Calculated properties

Calculations on NbMoO5 [Cm] with r2SCAN+U yield a bulk elastic modulus of 136 GPa. Calculations on tetragonal Se3Sr [P-4] with r2SCAN+rVV10 yield a bulk elastic modulus of 39 GPa.